LaRhCuGaSn [P4/nmm]
functional: DFT (r2SCAN)
formation energy: -0.63 eV/atom

Sc5P4Se [I4/m, tetragonal]
functional: DFT (r2SCAN)
formation energy: -1.78 eV/atom

Sn3MgCs2Se8 [P212121, orthorhombic]
functional: r²SCAN+rVV10
formation energy: -0.89 eV/atom

HfCoRuSn [F-43m]
functional: DFT (r2SCAN)
formation energy: -0.47 eV/atom

K2BaMgSb2 [Pmc21]
functional: r²SCAN+rVV10
formation energy: -0.87 eV/atom

Sn2NiY3 [Pnma, orthorhombic]
functional: DFT (r2SCAN)
formation energy: -0.77 eV/atom

PtCaGe2 [Cmcm, orthorhombic]
functional: DFT (r2SCAN)
formation energy: -0.76 eV/atom

NpPb2RbCl8 [Pmmm, orthorhombic]
functional: r²SCAN+rVV10
formation energy: -1.92 eV/atom